Calculated properties

SnFe$_{3}$ (No. 194) | DFT (PBEsol) | volumetric mass density 8.970 g cm⁻³ | mean nearest-neighbour distance 2.512 angstrom | cell parameter a 5.351 angstrom | c lattice constant 4.274 angstrom | average distance from the Sn site to its 12 nearest neighbors 2.696 angstrom [experiment: a = 5.46 Å (hP8)]
Ir$_{2}$CrMnLaAs$_{12}$ (No. 2) | DFT (PBE) | volumetric mass density 8.041 g cm⁻³ | mean nearest-neighbour distance 2.470 angstrom | cell parameter a 7.411 angstrom | lattice constant b 7.430 angstrom | c lattice constant 7.440 angstrom | average distance from the Cr site to its 6 nearest neighbors 2.459 angstrom
cubic TaYBa$_{2}$O$_{6}$, +2% uniaxial strain along [110] | DFT (PBE) | volumetric mass density 6.837 g cm⁻³ | mean nearest-neighbour distance 2.231 angstrom | min. O–1NN distance 2.006 angstrom | distance from oxygen to the furthest atom in its first coordination sphere 2.264 angstrom | mean ε$_{trans}$ -0.529 %
Ir$_{2}$Si$_{3}$ (No. 164) | DFT (PBE) | volumetric mass density 10.48 g cm⁻³ | mean nearest-neighbour distance 2.435 angstrom | cell parameter a 4.054 angstrom | c lattice constant 5.216 angstrom | average distance from the Ir site to its 7 nearest neighbors 2.508 angstrom